hafnium in No. 194, osmium on a hafnium site at an I2-type (0001) stacking fault / DFT-r2SCAN (remark: this method missed its lab check; a lower structure may be missing) / change in fault energy per 1% of sites, estimated for a dilute random solid solution: -7.9 mJ/m²